DFT results

pristine Cu(111), surface Cu atom (bonded to 2 H and 9 Cu; 0.1 Å above the adsorbate-free surface's top heavy atom) beside reacted GeH2 (split into Ge (on Cu) and 2 × H (on Cu)), areal coverage of 1.14 per square nanometer by PBEsol ΔSCF on r2SCAN+rVV10 geometries (remark: its lab check passed, but had no case like this; other products may be lower) -> Fermi-referenced Cu 2p3/2 XPS binding energy calibrated to a single measured peak 932.88 eV, copper 2p3/2 core-electron binding energy shift (ΔCEBE) from the same level in the substrate 0.07 eV